Calculated properties

[DFT-r2SCAN] ordered Mg0.25Cd0.25Zn0.5O [Pm], shear strain of +1.5% between the [100] and [010] directions: effective mass of electrons = 0.22 m₀
[DFT-PBEsol] Li2RhAlO4 [P-3m1]: effective mass of electrons = 0.89 m₀
[rev-vdW-DF2] SiMoN2Br4 [Amm2]: effective mass of electrons = 1.09 m₀
[DFT-r2SCAN] Y2HfZrO7 [Cm], constrained to the Y2HfTiO7 lattice (remark: doubtful): effective mass of electrons = 1.89 m₀
[DFT-r2SCAN] Cd3ZnS4 [Pm]: effective mass of electrons = 0.17 m₀
[BLYP+D3] Na2CuP [Cmcm], uniaxially strained by -1.2% along [100]: effective mass of electrons = 0.26 m₀
[WC] MgZnSe2 [R-3m], -2% uniaxial strain along [0001] (remark: doubtful: the gap is so narrow that the bands may be inverted): effective mass of electrons = 0.21 m₀
[GLLB-SC] BiSb3Se6, sheet: effective mass of electrons = 0.14 m₀
[DFT (LDA)] ordered Ba0.5Sr0.5TiO3 [I4mm], shear strain of +3% between the [001] and [100] directions: effective mass of electrons = 0.56 m₀
[DFT-PBEsol] 2H-AlN, at a pressure of 3 GPa: effective mass of electrons = 0.30 m₀
[WC] alpha-Na2CO3: effective mass of electrons = 0.62 m₀
[DFT (LDA)] α-WO3 [P4/nmm], under biaxial strain of +1.5% in the (001) plane (remark: doubtful): effective mass of electrons = 0.23 m₀ [observed: unstrained WO3 (P21/c): electron mass = 0.9 m_e (298 K, approximate value)]
[DFT-PBEsol] ordered GaP0.5As0.5 [Pmn21]: effective mass of electrons = 0.07 m₀
[PBE+D3(BJ)] 1T-HfS2 [P-3m1], uniaxially strained by +2% along [1-100]: effective mass of electrons = 0.55 m₀
[DFT (LDA)] beta-tridymite SiO2, uniaxially strained by +2.4% along [11-20]: effective mass of electrons = 0.60 m₀ [observed: SiO2 (amorphous): electron mass = 0.5 m_e (film, tunnelling effective mass, thermally grown thin oxide, Fowler-Nordheim tunnelling)]
[DFT-PBEsol] InGaAlP3 [P3m1], +0.75% biaxial strain in the (11-20) plane (remark: doubtful): effective mass of electrons = 0.20 m₀
[DFT-PBE] MgHgS2 [P-4m2]: effective mass of electrons = 0.15 m₀
[WC] ZnPtF6 [R-3], uniaxially strained by -1% along [11-20] (remark: doubtful): effective mass of electrons = 3.42 m₀
[DFT-PBEsol] ScInAlN3 [Imm2]: effective mass of electrons = 0.52 m₀
[TASK] NaLiS2 [P3m1]: effective mass of electrons = 0.68 m₀
[DFT-PBEsol] Cd3Zn3S5Se [Cm], +0.5% biaxial strain in the (001) plane: effective mass of electrons = 0.13 m₀
[GLLB-SC] cubic K2SnBr6 [Fm-3m], +1.6% biaxial strain in the (001) plane: effective mass of electrons = 0.39 m₀
[PW91] SrSnZr2O6 [Pmm2]: effective mass of electrons = 0.78 m₀
[revPBE+D3(BJ)] NaLi6BiO6 [R-3m]: effective mass of electrons = 0.48 m₀
[DFT-r2SCAN] LaSi2NbO8 [I-4m2] (remark: doubtful): effective mass of electrons = 6.19 m₀
[DFT-PBEsol] cubic double perovskite Sr2GaSbO6, under biaxial strain of -1% in the (110) plane: effective mass of electrons = 0.21 m₀
[vdW-DF-cx] Zn6SSe5 [P3m1]: effective mass of electrons = 0.11 m₀
[DFT-PBE] Mg6ZnO7 [R-3m], under biaxial strain of +2.4% in the (0001) plane: effective mass of electrons = 0.39 m₀
[vdW-DF-C09] InBN2 [Aem2]: effective mass of electrons = 0.50 m₀
[GLLB-SC] Ca2AsCl [P3m1]: effective mass of electrons = 0.73 m₀
[optB88-vdW] AsSbSe2Te [R3m]: effective mass of electrons = 0.13 m₀
[DFT-r2SCAN] ordered Sr0.5Ca0.5Sb2O6 [P-31m]: effective mass of electrons = 0.42 m₀